Task: estimate the r²SCAN+U result for Cr2Ti3NbP6O24 (#1).
Answer: largest sphere-integrated spin magnetisation 3.24 μB

Task: estimate the HSE06 result for KCrAlH6 (P-6m2).
Answer: calculated smallest direct band-gap energy Eg,dir 1.26 eV

Q: What does r²SCAN + SOC give for GaCuGeS4 (#82)?
A: The r2SCAN+SOC band gap is 1.91 eV.

Task: estimate the r2SCAN result for ZrSc2P2 (#127).
Answer: interband contribution to ε2 at 3 eV 12 and interband contribution to ε2 at 5 eV 9.5